Simulation summary

Compound & Symmetry & Functional & Result \\
\hline
BiTeO$_{3}$F & P2$_{1}$ & r2SCAN & electronic part of the relative permittivity (ε$_{el}$) 4.56 \\
TaHg$_{4}$Cl$_{6}$ & C2/m & r2SCAN+rVV10 & calculated band gap E$_{g}$ 0.00 eV \\
Ag$_{2}$Ba$_{3}$Ge$_{2}$Te & R-3m & r2SCAN & density 5.80 g/cm^3; decomposition energy ΔE$_{d}$ (compound minus competing phases) 74 meV atom⁻¹; E$_{coh}$ 3.57 eV/atom; density of states at the Fermi level 0.67 per eV per atom \\
AgYTe$_{2}$ & P-3m1 & HSE06 & calculated band gap E$_{g}$ 1.18 eV \\
SiS$_{2}$ (silicon disulfide) & P-4m2 & r2SCAN & magnetization M 0.00 Bohr magnetons per atom \\
Bi$_{4}$PbHg$_{3}$ & Im-3m & PBE & magnetization M 0.00 Bohr magnetons per atom \\
Mo$_{3}$CsTe$_{3}$ & P6$_{3}$/m & r2SCAN+rVV10 & density 6.52 g/cm^3; E$_{coh}$ 4.36 eV/atom \\
Cd$_{2}$BaAs$_{2}$ & P-3m1 & r2SCAN+rVV10 & hole effective mass in the heaviest direction 1.04 m_0; splitting between the top two valence bands at the VBM 0.21 eV; smallest splitting between the lowest and next conduction bands near the conduction band minimum 0.00 eV; minimum splitting between the top two valence bands near the VBM 0.12 eV; averaged effective mass of the heavier carrier type (electron or hole) 0.25 m_0; electron–hole directional contrast 31.8 \\